Computed values

cubic Laves phase SrIr₂(311) surface, top layer half a plane of Ir, then Sr by r2SCAN meta-GGA => work function 3.31 eV
Ca3Ni4Ga4 (I-43m), (211) surface, ending in Ca (out of CaNiGa) over Ga by r2SCAN meta-GGA => work function 3.05 eV
C40 tantalum disilicide(0001) surface (P6₂22, no. 180), top layer TaSi₂, then TaSi₂ by r2SCAN meta-GGA => work function 4.21 eV [measured: TaSi2 (P6222): work function = 4.71 eV (298 K)]
MnP-type ruthenium monoarsenide(100) surface, top layer As, then As by r2SCAN meta-GGA => work function 5.11 eV